{"formula": "thermal AB-cycle ALD of CoSi2 (A = Co(CH2CHCH2)(CO)3, B = SiH4) on Si-terminated CoSi2(111)", "case": "doses: 10 Pa for 2 s then 100 Pa for 10 s, with 5 s purges", "xc": "a mean-field microkinetic model on rev-vdW-DF2 (worse than guessing on published processes)", "remark": "this model missed its lab check; growth from the precursor alone may be false; the model has no sink for the precursor's carbon, so any that stays limits growth; self-limited growth, with solid SiC favoured; not yet steady", "net Co growth per cycle (100 °C) [atoms/nm²]": 0.72, "net Si growth per cycle (100 °C) [atoms/nm²]": 1.4}
{"formula": "cobalt thermal ALD on the Co(0001) surface by alternating CoH(PF3)4 and O2 pulses", "case": "doses: 10 Pa for 2 s then 100 Pa for 10 s, with 5 s purges", "xc": "a mean-field microkinetic model on r²SCAN+rVV10//rev-vdW-DF2 (worse than guessing on published processes)", "remark": "this model missed its lab check; unlimited, CVD-like growth from an endless supply of gas, with solid Co3O4 favoured; not yet steady", "net Co growth per cycle (400 °C) [atoms/nm²]": 0.22}
{"formula": "thermal ALD of CoSi on Co/Si-terminated CoSi(100) from Co(iPr-amd)2, then SiH3CH3", "case": "doses: 10 Pa for 2 s then 100 Pa for 10 s, with 5 s purges, iPr-amd: N,N'-diisopropylacetamidinate", "xc": "a mean-field microkinetic model on r²SCAN+rVV10//rev-vdW-DF2 (worse than guessing on published processes)", "remark": "this model missed its lab check; growth from the precursor alone may be false; the precursor already loosens a ligand as it lands; the model has no sink for the precursor's carbon, so any that stays limits growth; the precursor may be bound too weakly, as this method favours another spin; the slab's lower magnetic state isn't used; no growth of CoSi, with solid Si3N4 favoured; that may be false, as this functional puts deposition too far uphill", "net Co growth per cycle (100 °C) [atoms/nm²]": 0.042, "net Si growth per cycle (100 °C) [atoms/nm²]": 0.083, "net Co growth per cycle (200 °C) [atoms/nm²]": 0.00, "net Si growth per cycle (200 °C) [atoms/nm²]": 0.00}